{"compound": "Au3Cu3Sn2", "space_group": "Amm2", "system": "+1.12% shear strain between [001] and [100]", "method": "DFT (LDA)", "density of states within about 0.2 eV of the Fermi energy [states/eV per atom]": 0.260, "ΔE vs. the undeformed cell [meV atom⁻¹]": 0.277, "shear stress [GPa]": 0.502}
{"compound": "ordered Hf0.5Ti0.5IrSi2", "space_group": "Pm", "system": "at 6 GPa", "method": "DFT (PBE)", "density of states within about 0.2 eV of the Fermi energy [states/eV per atom]": 0.536}
{"compound": "NiSi4Zr", "space_group": "Amm2", "system": "at 4 GPa", "method": "DFT (PBE)", "density of states within about 0.2 eV of the Fermi energy [states/eV per atom]": 0.515}
{"compound": "cubic perovskite BaRuO3", "space_group": "Pm-3m", "system": "at 8 GPa", "method": "DFT (PBE)", "density of states within about 0.2 eV of the Fermi energy [states/eV per atom]": 0.639, "degree of spin polarisation around EF [%]": 0.56, "maximum local spin moment [μB]": 0.697}